First-principles data

Within r2SCAN, monoclinic CoTe5 (space group P2/m, No. 10) (remark: doubtful) is found to have an E_f of 0.08 eV/atom.